- tungstia in P2₁/c, #14: M06-SX calculated energy gap 3.73 eV [experimental value: WO3 (phase not stated): band gap = 2.8 eV (indirect, approximate)]
- AlGaTaTi in Pmmm, #47: r²SCAN calculated energy gap 0.00 eV
- Al₂GaInN₄ in R3̄m, #166: HSE calculated energy gap 3.39 eV
- RhKTe₂ in P3̄m1, #164: B3LYP calculated energy gap 1.45 eV
- TaLu₃O₇ in C222₁, #20: GGA-PBEsol calculated energy gap 3.33 eV
- Al₃MoZr₄ in I4/mmm, #139: r²SCAN calculated energy gap 0.00 eV
- Zn₃Cd₄S₅Te₂ in R3m, #160, (0001) in-plane biaxial strain of +1%: WC calculated energy gap 0.00 eV
- ZnMg₃O₂S₂ in C2, #5: HISS calculated energy gap 4.17 eV